Computed values

Within revTPSS, L10 PtHg is found to have a formation energy per atom of -0.1 eV per atom.
In the lab, As2O5 (P212121) shows a formation enthalpy of -927.04 kJ/mol (298 K). arsenic anhydride (P212121, No. 19) was studied in B3LYP, where its formation energy per atom equals -1.1 eV per atom.
Within revPBE, half-Heusler HfCoSb is found to have a formation energy per atom of -0.7 eV per atom.
As measured, LiB3O5 (Pna21) has a formation enthalpy of -1113.7 kcal/mol for Li2B6O10 (polycrystal, 298 K, solution calorimetry). LBO (LBO) was studied in BLYP, where its formation energy per atom equals -2.5 eV per atom.